Simulation summary

Q: What does LDA give for a (1 0 0) slab of Sn4CuAu3 (space group C2/m) (5.4 Å film)?
A: The vacuum work function is 4.44 eV.

Q: What does LDA give for an isolated sheet of ScSbSTe2 (space group R3m) (3 layers) (remark: doubtful)?
A: The vacuum work function is 3.34 eV.

Task: estimate the PBE result for a (11-20) slab of MoTaCN (space group P-6m2) (10.8 Å film).
Answer: vacuum work function 3.05 eV

Task: estimate the PBEsol result for a (1 1 0) slab of Heusler SnCo2Ti (6.4 Å film).
Answer: vacuum work function 4.41 eV

Task: estimate the LDA result for an isolated sheet of ZrSeTe (space group P3m1) (3 layers) (remark: doubtful).
Answer: vacuum work function 5.17 eV

Task: estimate the PBE result for the (10-10) surface of TiCuSb (space group P63/mmc) (7.8 Å film).
Answer: vacuum work function 4.39 eV

Task: estimate the PBEsol result for a (0 1 0) slab of Pt2GeSi (space group Pmc2_1) (6.0 Å film).
Answer: vacuum work function 4.80 eV

Task: estimate the PBEsol result for a (1 1 0) slab of TaMgN2 (space group P4/mmm) (4.4 Å film).
Answer: vacuum work function 2.51 eV

Q: What does PBE+D3(BJ) give for an isolated sheet of NbSSe (space group R3m) (1 layer) (remark: doubtful)?
A: The vacuum work function is 5.60 eV.

Q: What does PBEsol give for a (0 1 0) slab of MoWSi4 (space group Cmmm) (11.7 Å film)?
A: The vacuum work function is 4.50 eV.

Task: estimate the PBEsol result for the (111) surface of L12 TiZn3 (space group Pm-3m) (6.7 Å film).
Answer: vacuum work function 4.01 eV

Task: estimate the PBE result for a (11-20) slab of WC-type zirconium monotelluride (15.2 Å film).
Answer: vacuum work function 3.64 eV